DFT results

| crystal | symmetry | system | method | remark | result |
|---|---|---|---|---|---|
| wurtzite GaN | P63mc | B on Ga's site next to interstitial Ga, charge +1, atom: Ga with 1 B at 1.93 Å and 3 N at 1.93 Å, 1.9 Å from the defect | r2SCAN ΔSCF | such values missed their lab check, which had only other elements | change in gallium 2p binding energy from its perfect-crystal value 0.37 eV; initial-state term of ΔE_B(Ga 2p) (defective minus perfect crystal) 0.62 eV; final-state contribution to the Ga 2p core-level shift relative to the perfect crystal -0.25 eV |
| low-density amorphous InGaZnO4 (5.53 g/cm³) | - | Ga atom (neighbours O at 1.82, 1.84, 1.85 and 1.99 Å; nearest metal Zn at 3.13 Å; 2.27 Å from the defect) at an O vacancy (charge +2; the missing O was bonded to 1 Ga and 2 Zn; nearest metals Zn at 2.2 Å, Ga at 2.3 Å, Zn at 2.5 Å, Zn at 3.1 Å and Ga at 3.7 Å) | LAK ΔSCF on r2SCAN geometries | not checked against measurements; a learned potential made the glass; without the cell's charged background, about 0.2 eV higher per unit of positive charge | ΔBE(Ga 2p) relative to the Ga mean in the defect-free film 0.05 eV |
| amorphous In-Ga-Zn oxide (In:Ga:Zn = 1:3:6) | - | Ga atom (neighbours O at 1.89, 1.90, 1.94 and 2.08 Å; H at 1.64 Å; nearest metal Zn at 2.76 Å; 1.64 Å from the defect) at interstitial H (charge -1; as H on metal; nearest metals Ga at 1.6 Å, Zn at 1.9 Å, Ga at 2.5 Å, Zn at 3.2 Å and Zn at 3.5 Å) | r2SCAN ΔSCF | not checked against measurements; a learned potential made the glass; usually not the lowest form at this charge; without the cell's charged background, about 0.2 eV higher per unit of positive charge | ΔBE(Ga 2p) relative to the Ga mean in the defect-free film -0.49 eV |
| amorphous Ga2O3 | - | Ga atom (with a share of the trapped electrons; neighbours O at 1.92, 1.95 and 1.97 Å; nearest metal Ga at 2.36 Å; 2.71 Å from the defect) at an O vacancy holding one H (charge -1; as H on metal; the missing O was bonded to 3 Ga; nearest metals Ga at 1.7 Å, Ga at 1.9 Å, Ga at 2.2 Å, Ga at 2.7 Å and Ga at 3.2 Å) | LAK ΔSCF on r2SCAN geometries | not checked against measurements; a learned potential made the glass; metals trap two of the electrons, and in HSE06 such forms are almost never as stable as charge +1; without the cell's charged background, about 0.2 eV higher per unit of positive charge | ΔBE(Ga 2p) relative to the Ga mean in the defect-free film -0.80 eV |
| Al0.25Ga0.75N coherently grown on (0001)-oriented GaN | - | Ga atom (bonded to 3 N at 1.93 to 1.94 Å; 2.0 Å from the defect's centre; 1.6 Å into the GaN from the interface at the N face (000-1) of GaN) at an N vacancy (charge +1; 0.9 Å into the GaN from the interface at the N face (000-1) of GaN) in a stack | HSE06 ΔSCF | atoms' shifts narrowly missed their lab check; one small model of the interface; the alloy is an ordered stand-in | E_B(Ga 2p, with defect) − E_B(Ga 2p, same atom without defect) 0.56 eV |
| In-Ga-O in the amorphous phase (In:Ga at. ratio 3:1) | - | metal atom (of those within 4 Å) whose 1s level changes most at interstitial H (charge +1) | r2SCAN ΔSCF | not checked against measurements; a learned potential made the glass; without the cell's charged background, about 0.2 eV higher per unit of positive charge; some sites aren't minima in HSE06; some sites include a lasting rearrangement of the glass | average Ga 2p chemical shift at 4 gallium sites from the mean gallium binding energy in the defect-free film 0.20 eV; Ga 2p BE shift vs. the defect-free film's Ga mean (lowest of 4 Ga sites) -0.01 eV; Ga 2p core-level shift (CLS) from the mean Ga 2p BE of the defect-free film, maximum across the 4 sites that are Ga 0.40 eV |
| amorphous phase of In-Ga-Zn-O with 1:3:2 cation stoichiometry | - | Ga atom (with a share of the trapped electrons; neighbours O at 1.90, 1.91 and 1.95 Å; nearest metal Zn at 2.36 Å; 3.81 Å from the defect) at an O vacancy holding one H (charge -1; as H on metal; the missing O was bonded to 2 In, 1 Ga and 1 Zn; nearest metals Ga at 1.8 Å, In at 1.9 Å, Zn at 2.6 Å, In at 3.0 Å and Ga at 3.6 Å) | HSE06 ΔSCF on r2SCAN geometries | not checked against measurements; a learned potential made the glass; it may ionize in a larger cell; metals trap two of the electrons, and in HSE06 such forms are almost never as stable as charge +1; without the cell's charged background, about 0.2 eV higher per unit of positive charge | ΔBE(Ga 2p) relative to the Ga mean in the defect-free film -1.42 eV |
| In-Ga-O in the amorphous phase (In:Ga at. ratio 1:2) | - | Ga atom (neighbours O at 1.83, 1.87 and 1.88 Å; H at 1.59 Å; nearest metal In at 2.86 Å; 1.59 Å from the defect) at an O vacancy holding two H (charge +2; as one H on metal and a hydroxyl; the missing O was bonded to 1 In and 2 Ga; nearest metals Ga at 1.8 Å, In at 2.1 Å, Ga at 2.2 Å, In at 3.3 Å and Ga at 3.6 Å) | LAK ΔSCF on r2SCAN geometries | not checked against measurements; a learned potential made the glass; the structure isn't a minimum in HSE06; without the cell's charged background, about 0.2 eV higher per unit of positive charge | ΔBE(Ga 2p) relative to the Ga mean in the defect-free film -0.03 eV |